First-principles data

[HSE06+D3] TaS2IBr (P-1): mean atomic volume = 27.0 Å³ per atom